- MoB4 in P63/mmc: DFT-PBEsol formation enthalpy -0.3 eV atom⁻¹
- Zr5Zn in P4/mmm: DFT-PBEsol formation enthalpy -0.1 eV atom⁻¹